Simulation summary

a shorted capacitor of monoclinic (P21/c) Hf0.5Zr0.5O2 (001) between Si-ended CoSi2(001) electrodes, 8 cation planes thick, ordered alloy, clamped to the polar phase's lattice, twofold axis a along the polar phase's long axis, fluorite-type CoSi2 strained to fit the film, abrupt single-domain model, at the narrower of its two interfaces | r²SCAN+rVV10 (remark: not checked against measurements; the electrode is strained by up to 5.1%) | interfacial O–Si contact density (O in the film, Si in the electrode): 7.6 per nm² | d_min(O_film–Si_electrode): 1.71 angstrom | mean separation of film O and electrode Si atoms in contact across the interface: 1.73 angstrom | interfacial Hf–Si contact density (Hf in the film, Si in the electrode): 15.1 per nm² | d_min(Hf_film–Si_electrode): 2.98 angstrom | mean separation of film Hf and electrode Si atoms in contact across the interface: 3.09 angstrom